Task: estimate the MACE-MPA-0 (machine-learned potential) result for Ga5 Rh1 U1 (P4/mmm, No. 123) (+2.4% [100] uniaxial strain, lateral dimensions fixed).
Answer: energy relative to the unstrained structure 6.131 meV/atom and uniaxial stress (tension positive) 4.344 GPa

Q: What does MACE-MPA-0 (machine-learned potential) give for N1 O1 Zr4 (I41md, No. 109) (uniaxially strained by -3% along [001])?
A: The energy relative to the unstrained structure is 9.926 meV/atom and the uniaxial stress (tension positive) is -6.483 GPa.

Q: What does DFT-HSE06 give for β-HgS (F-43m) (+0.75% biaxial strain in the (001) plane) (remark: doubtful: the k-mesh, or the interpolation on it, may be too coarse)?
A: The energy relative to the unstrained structure is 0.722 meV/atom and the average in-plane stress (tensile positive) is 0.537 GPa.

Task: estimate the DFT-r2SCAN result for Mg2SeS (P-4m2) (-3% uniaxial strain along [100]).
Answer: energy relative to the unstrained structure 4.052 meV/atom and uniaxial stress (tension positive) -1.789 GPa

Q: What does EAM (force field) give for Mo7 Ti1 (Cmmm, No. 65) ((100) biaxial strain, ε = -1%)?
A: The energy relative to the unstrained structure is 4.216 meV/atom and the average in-plane stress (tensile positive) is -4.294 GPa.

Q: What does MACE-MPA-0 (machine-learned potential) give for Cd1 Cr1 Pt2 (P4/mmm, No. 123) (+2.4% [110] uniaxial strain, lateral dimensions fixed)?
A: The energy relative to the unstrained structure is 5.059 meV/atom and the uniaxial stress (tension positive) is 4.145 GPa.

Task: estimate the AM05 result for Bi1 In4 P2 Sb1 (Pmm2, No. 25) (uniaxially strained by -1% along [100]) (remark: doubtful: the k-mesh, or the interpolation on it, may be too coarse).
Answer: energy relative to the unstrained structure 0.648 meV/atom and uniaxial stress (tension positive) -0.645 GPa

Task: estimate the DFT-r2SCAN result for ordered HgSe0.8Te0.2 (R3m, No. 160) ((0001) biaxial strain, ε = +1.5%).
Answer: energy relative to the unstrained structure 3.316 meV/atom and average in-plane stress (tensile positive) 1.162 GPa